{"compound": "barium strontium zinc oxide Ba23Sr6ZnO30", "space_group": "P1", "method": "PBE0", "calculated band gap [eV]": 4.32}
{"compound": "gallium titanium vanadium nitride GaTiV2N2", "space_group": "P63/mmc", "method": "r²SCAN", "net moment [μB/atom]": 0.00}
{"compound": "Ca2FeScO6", "space_group": "P21/c", "method": "r²SCAN+U", "energy of formation [eV/atom]": -2.75}
{"compound": "sodium tantalum nitride Na8Ta9N18", "space_group": "C2/m", "system": "(100)-oriented surface", "method": "r²SCAN", "work function [eV]": 4.30}
{"compound": "Nb10S16F3", "space_group": "R3m", "method": "r²SCAN+rVV10", "volume [Å³/atom]": 19.1}
{"compound": "Co10GeB3", "space_group": "Fm-3m", "system": "(111) surface", "method": "r²SCAN", "adsorption energy of C by r2SCAN [eV]": 2.58, "adsorption energy of CH3 by r2SCAN [eV]": 0.32, "adsorption energy of C less that of CH3 by r2SCAN [eV]": 2.26}
{"compound": "Li4BiTa2SbO12", "space_group": "Pc", "system": "(010)-oriented surface", "method": "r²SCAN+rVV10", "remark": "a learned potential puts a cut that couldn't be used 0.31 J/m² lower", "semilocal ionisation energy [eV]": 7.99, "semilocal electron affinity [eV]": 6.18}
{"compound": "Na2ThBr4Cl2", "space_group": "P42/mnm", "system": "face: (0 0 1)", "method": "r²SCAN+rVV10", "mean surface energy of the equilibrium shape [J/m²]": 0.20, "share of the equilibrium shape on its main form of face [%]": 49, "flatness of the equilibrium shape": 1, "elongation of the equilibrium shape": 1.04, "sphericity of the equilibrium shape": 0.91, "formation energy of a 5 nm particle [eV per atom]": -1.979}